SrYIr4 (space group F-43m), Ba_Sr, 1 in 4
functional: BLYP
remark: doubtful: it includes the strain energy of another functional's geometry
substitution energy: 1.15 eV

Co3Ni5Ge8 (space group Pm), In_Ge (site 2 of 8), 1 in 16
functional: PET-OMAD-S (machine-learned potential)
substitution energy: 1.12 eV

SnSi3CGe3 (space group Pmm2), P_C, 1 in 4
functional: DFT-HSE06
remark: doubtful: it includes the strain energy of another functional's geometry
substitution energy: -2.05 eV

TaSe2 (space group P-6m2), Sb substituting for Se (site 3 of 4), 1 in 24
functional: HSE06+D3(BJ)
remark: doubtful: it includes the strain energy of another functional's geometry
substitution energy: 2.18 eV